First-principles data

Q: What does r2SCAN+U give for VMnO<sub>3</sub>F (No. 9)?
A: The magnetic moment is 0.83 μB per atom.

Task: estimate the r²SCAN result for OsMn (No. 221).
Answer: maximum on-site magnetic moment 3.26 μ_B, net magnetization 1.31 T and magnitude of the spin polarisation of the Fermi-level density of states 81 %

Task: estimate the r2SCAN+rVV10 result for AlZn<sub>2</sub>LiTe<sub>4</sub> (No. 82).
Answer: mass per unit volume 4.90 g/cm3 and cohesive energy E<sub>c</sub> 3.01 eV atom⁻¹

Q: What does r2SCAN+U give for Co<sub>2</sub>NaF<sub>8</sub> (No. 2) (remark: the magnetic order is undecided)?
A: The maximum on-site magnetic moment is 2.98 μ_B, the net magnetization is 0.40 T and the FM stabilisation energy against the most favourable competing order is 0.0 meV per magnetic atom.